WTiV$_{2}$O$_{8}$ (space group P2/m, No. 10) (at 4 gigapascals) was studied in DFT (PBEsol), where its mean density of states in a window of roughly ±0.4 eV centred on E$_{F}$ equals 0.450 states/eV per atom, its spin polarization near the Fermi level equals 77.14 % and its maximum spin magnetic moment on a single atom equals 1.541 μ_B.